Simulation summary

With PBE, we obtain for GaMnOsPt (R3m, #160) a net magnetic moment μ of 0.0 μB/atom.